First-principles data

formula	case	method	remark	C_Q(⁷¹Ga) [MHz]
low-density a-InGaZnO4 (ρ = 5.24 g/cm³)	Ga atom (bonded to 4 O at 1.81 to 1.91 Å), defect-free, quenched sample 2	r²SCAN with semicore states	such values missed their lab check; a learned potential made the glass	23.0